First-principles data

Te-doped t-Hf0.5Zr0.5O2 (P42/nmc, 12.5% Te on cation sites), zero external stress, random alloy modelled by one Hf14Zr14Te4O64 SQS | r2SCAN+rVV10 (remark: not checked against measurements; the tetragonal cell is distorted, and is tetragonal only on average; the cell is held, and may deform if free) | ⟨ε_∞⟩ 5.12